| formula | space group | method | net moment without the 4f moments of Pm [μB per formula unit] | magnetisation without the 4f moments of Pm [T] |
|---|---|---|---|---|
| Cs2CePmS4 | P2/m | r2SCAN+rVV10 | 1 | 0.047 |
| Tl3CePm2S6 | C2/m | r2SCAN+rVV10 | 1 | 0.035 |
| Rb3CePm2Se6 | C2/m | r2SCAN+rVV10 | 1 | 0.030 |